1. underdense amorphous InGaZnO4 of density 4.75 g/cm³, O atom (bonded to 2 In and 1 Ga at 1.90 to 2.07 Å), pristine, quenched model 8: r²SCAN with semicore states (remark: such values missed their lab check; a learned potential made the glass) ¹⁷O quadrupole coupling C_Q (eQV_zz/h) 5.48 MHz